pristine Ir(111), surface Ir atom (bonded to 9 Ir, and to Cl of the adsorbate; level with the adsorbate-free surface's top heavy atom; one of 4 alike) beside reacted WOCl4 (split into Cl3OW (on Ir) and Cl (on Ir)), adsorption density 0.98 nm⁻²; r2SCAN+rVV10 (remark: other products may be lower); Ir-Ir bond length (min) 2.64 Å; maximum Ir–Ir bond length 2.78 Å; r(Ir_surf–Cl_ads) 2.51 Å